Calculated properties

Q: What does RPBE give for Ti at the coherent twin boundary of a Σ3 (111)[1$\bar{1}$0] symmetric tilt bicrystal of fcc Ir (1.3 solute atoms per nm²) (remark: the same calculation in r2SCAN missed its lab check)?
A: The segregation energy from its most stable site in bulk Ir (negative if bound) (most stable site) is -0.12 eV.